Crystal	System	Method	Remark	Voronoi atomic spin population ρ [electrons]
diamond cubic Si	Ni on a lattice site (Ni_Si), charge -1, spin 1/2, about Cs symmetry, nucleus: Si with 4 Si at 2.35 to 2.40 Å, 3.64 Å from the atom with the most spin, mean of 4 alike	PBEsol on HSE06 geometries	not the lowest state that a search found; the ground state is unsure	0.020